At the GW (G₀W₀@r2SCAN) level, CaFe2O4-type strontium scandate shows a calculated least direct gap of 5.93 eV, a quasiparticle weight at valence top of 0.77, a quasiparticle weight at conduction bottom of 0.81, a calculated band gap with spin-orbit coupling of 5.93 eV and a calculated least direct gap with spin-orbit coupling of 5.93 eV.

According to DFT-r2SCAN, trigonal TlTa(AsO4)2 in No. 164 has a calculated least direct gap of 4.04 eV and a calculated band gap with spin-orbit coupling of 3.62 eV.

At the DFT-HSE06 level, rhombohedral K6AgF12 in No. 148 shows a calculated least direct gap of 2.34 eV.

According to DFT-HSE06, orthorhombic LuCuO3 in No. 62 has a calculated least direct gap of 1.76 eV, a calculated band gap with spin-orbit coupling of 1.70 eV and a calculated least direct gap with spin-orbit coupling of 1.76 eV.

At the DFT-HSE06 level, FrK3S2 in Pmc21 shows a calculated least direct gap of 3.16 eV, a calculated band gap with spin-orbit coupling of 3.05 eV and a calculated least direct gap with spin-orbit coupling of 3.12 eV.

According to DFT-HSE06, orthorhombic CdC10N2H8I2 in No. 65 has a calculated least direct gap of 3.07 eV, a calculated band gap with spin-orbit coupling of 2.43 eV and a calculated least direct gap with spin-orbit coupling of 2.90 eV.

At the DFT-HSE06 level, triclinic RbCrBr3 in No. 2 shows a calculated least direct gap of 2.86 eV.

At the DFT-HSE06 level, tetragonal NaReF8 in No. 129 shows a calculated least direct gap of 3.60 eV, a calculated band gap with spin-orbit coupling of 3.55 eV and a calculated least direct gap with spin-orbit coupling of 3.59 eV.